DFT results

* rhombohedral Sr3RhO6 (R-3, No. 148): r2SCAN rigidity modulus 33.3 GPa, elastic modulus (E) 89.6 GPa, Poisson's ratio ν 0.35, mass density 4.85 g/cm³, bulk modulus of elasticity 97.0 GPa, A^U 0.40